compound	space group	case	theory	remark	result
W2TiMoSe8	Cm	Zr substituting for W (site 2 of 2), 1 in 4	rVV10	doubtful: the cell may not be fully relaxed	density of electronic states g(E) within roughly 0.4 eV on either side of the Fermi level 0.615 states/eV per atom
ordered Cd$_{0.2}$Hg$_{0.4}$Zn$_{0.4}$Te	R3m, rhombohedral	(010) surface plane, 6.7-Å-thick slab	r²SCAN	-	E$_{surf}$ 0.23 J m⁻²
CaLaAuZn	F$\bar{4}$3m, cubic	(110) surface plane, 7.7-Å-thick slab	r²SCAN	-	density of electronic states g(E) within roughly 0.2 eV on either side of the Fermi level 0.892 states/eV per atom
Sr$_2$RuRhSi$_2$	P$\bar{4}$m2, tetragonal	neutral Rh-on-Si antisite ($\mathrm{Rh_{Si}}$), 24-atom simulation cell	r²SCAN	-	density of electronic states g(E) within roughly 0.4 eV on either side of the Fermi level 0.492 states/eV per atom
Mg4Zn3O7	R3	Ag substituting for Zn, 1 in 6	DFT-LDA	-	net μ$_{spin}$ per cell 1 Bohr magnetons; maximum site-projected spin moment 0.393 Bohr magnetons
Mn$_2$Fe$_5$Co	P3m1, trigonal	-	MEAM (force field)	-	lowest zone-center optical phonon frequency (negative if imaginary) 41.28 cm⁻¹
RuNiGe$_4$	Fmmm, orthorhombic	neutral Ge vacancy ($\mathrm{V_{Ge}}$), 24-atom simulation cell	HSE	-	density of electronic states g(E) within roughly 0.4 eV on either side of the Fermi level 0.311 states/eV per atom
CoAuCu$_4$Sn$_6$	C2/m, monoclinic	(100) surface plane, 12.5-Å-thick slab	SevenNet-0 (machine-learned potential)	-	E$_{surf}$ 0.76 J m⁻²
Zr$_3$Nb$_4$N$_7$	Cm, monoclinic	neutral Nb vacancy ($\mathrm{V_{Nb}}$) (site 1 of 4), 42-atom simulation cell	vdW-DF-cx	-	density of electronic states g(E) within roughly 0.4 eV on either side of the Fermi level 0.334 states/eV per atom
Co11Pd3Ni2	Pm	neutral Ni vacancy (next to 10 Co, 1 Ni and 1 Pd), 32-atom cell	BEEF-vdW	-	density of electronic states g(E) within roughly 0.4 eV on either side of the Fermi level 1.036 states/eV per atom; spin polarization ratio near the Fermi energy -71.22 %; net μ$_{spin}$ per cell 41.71 Bohr magnetons; maximum site-projected spin moment 1.854 Bohr magnetons
uranium dibismuthide	P4/nmm, tetragonal	(100) surface plane, 4.4-Å-thick slab	r²SCAN	not the ground state; doubtful: the cell isn't fully relaxed	density of electronic states g(E) within roughly 0.2 eV on either side of the Fermi level 0.703 states/eV per atom; spin polarization ratio near the Fermi energy 12.84 %; maximum site-projected spin moment 2.446 Bohr magnetons
Si4CGe3	P-4m2	-	GGA-PBEsol	-	volume 18.2 Å³ per atom